4H-SiC (space group P6$_{3}$mc, #186), vacant silicon site neighboring a substitutional vanadium impurity at the silicon site, S = 1 defect in 4H, Q = -1, occupying Si_h and Si_k, ~Cs symmetry by DD-PBE0 on HSE06 geometries (remark: such values missed their lab check; not corrected for spin contamination; values under 150 MHz may be the supercell's) → zero-field splitting D (spin-spin part only) 1896 MHz, size of the zero-field splitting E (spin-spin part only) 137 MHz